{"formula": "gas-phase dissociative electron attachment e⁻ + RuMe(CO) → RuMe⁻ + CO", "xc": "CCSD(T)//ωB97X-D3(BJ)", "remark": "not checked against measurements; some of this molecule's thresholds have a large triples correction", "thermochemical threshold at 0 K [eV]": 1.24}
{"formula": "gas-phase dissociative ionization e⁻ + AsHEt → AsH + C2H5⁺ + 2 e⁻", "xc": "PBE0-D3(BJ)//ωB97X-D3(BJ)", "remark": "not checked against measurements", "thermochemical threshold at 0 K [eV]": 10.54}
{"formula": "process NbOF3(g) + e⁻ → NbF3(g) + O⁺(g) + 2e⁻", "xc": "PBE0-D3(BJ)//ωB97X-D3(BJ)", "remark": "not checked against measurements; a ground state's spin is unsure", "thermochemical threshold at 0 K [eV]": 21.38}
{"formula": "CrO2⁺ + Br + 2e⁻ channel in electron ionization of gaseous CrO2Br", "xc": "ωB97M-V//ωB97X-D3(BJ)", "remark": "not checked against measurements", "thermochemical threshold at 0 K [eV]": 12.63}
{"formula": "gas-phase dissociative electron attachment e⁻ + SnH3(NEt2) → SnH2(NEt2)⁻ + H", "xc": "r2SCAN-D4//ωB97X-D3(BJ)", "remark": "not checked against measurements", "thermochemical threshold at 0 K [eV]": 1.04}
{"formula": "gas-phase dissociative ionization e⁻ + OsMe → Os⁺ + CH3 + 2 e⁻", "xc": "r2SCAN-D4//ωB97X-D3(BJ)", "remark": "not checked against measurements", "thermochemical threshold at 0 K [eV]": 10.93}
{"formula": "the gas-phase dissociative ionization e⁻ + RhO(OH)2 → RhO(OH) + OH⁺ + 2 e⁻", "xc": "CCSD(T)//ωB97X-D3(BJ)", "remark": "not checked against measurements; some of this molecule's thresholds have a large triples correction", "thermochemical threshold at 0 K [eV]": 16.05}
{"formula": "reaction Zn(SH)2(g) + e⁻ → Zn(SH)⁺(g) + SH(g) + 2e⁻", "xc": "r2SCAN-D4//ωB97X-D3(BJ)", "remark": "not checked against measurements", "thermochemical threshold at 0 K [eV]": 11.86}
{"formula": "gas-phase dissociative ionization e⁻ + ZnMe(CH2SiMe3) → Zn(CH2SiMe3)⁺ + CH3 + 2 e⁻", "xc": "B2GP-PLYP-D3(BJ)//ωB97X-D3(BJ)", "remark": "not checked against measurements", "thermochemical threshold at 0 K [eV]": 9.94}
{"formula": "the gas-phase dissociative electron attachment e⁻ + SeH(NCO) → SeH + NCO⁻", "xc": "r2SCAN-D4//ωB97X-D3(BJ)", "remark": "not checked against measurements", "thermochemical threshold at 0 K [eV]": -0.94}
{"formula": "gas-phase dissociative electron attachment e⁻ + SnMeF → SnF + CH3⁻", "xc": "PBE0-D3(BJ)//ωB97X-D3(BJ)", "remark": "not checked against measurements", "thermochemical threshold at 0 K [eV]": 2.44}
{"formula": "electron-induced dipolar dissociation of gaseous TeO2Cl2 into Cl⁻ and rearranged TeO2Cl⁺", "xc": "PBE0-D3(BJ)//ωB97X-D3(BJ)", "remark": "not checked against measurements", "thermochemical threshold at 0 K [eV]": 8.26}
{"formula": "gas-phase ion-pair formation e⁻ + WCl5(SMe2) → WCl4(SMe2)⁺ + Cl⁻ + e⁻", "xc": "B2GP-PLYP-D3(BJ)//ωB97X-D3(BJ)", "remark": "not checked against measurements", "thermochemical threshold at 0 K [eV]": 6.61}
{"formula": "gas-phase ion-pair formation e⁻ + AsH2(OSiMe3) → AsH2⁻ + OSiMe3⁺ (rearranged) + e⁻", "xc": "r2SCAN-D4//ωB97X-D3(BJ)", "remark": "not checked against measurements", "thermochemical threshold at 0 K [eV]": 8.18}
{"formula": "gas-phase dipolar dissociation e⁻ + ZrCl4(OH2) → ZrCl4⁻ + H2O⁺ + e⁻", "xc": "r2SCAN-D4//ωB97X-D3(BJ)", "remark": "not checked against measurements", "thermochemical threshold at 0 K [eV]": 11.45}
{"formula": "process C2F5I(g) + e⁻ → CF3CFI(g) + F⁺(g) + 2e⁻", "case": "parent molecule: pentafluoroiodoethane", "xc": "PBE0-D3(BJ)//ωB97X-D3(BJ)", "thermochemical threshold at 0 K [eV]": 22.13}